DFT results

Calculations on W diffusion along the coincidence interface of Mo(110) with Ti-terminated TiN(111) (matched at 14:13 surface cells, rotated by 0.8°, TiN strained by 0.2% and -2.7%) with r2SCAN meta-GGA (remark: this method missed its lab check; an idealized interface) yield an activation energy for migration of the W–vacancy pair on Mo sites along [1̄11] of 1.44 eV and an activation energy for migration of the W–vacancy pair on Mo sites along [11̄2] of 1.44 eV.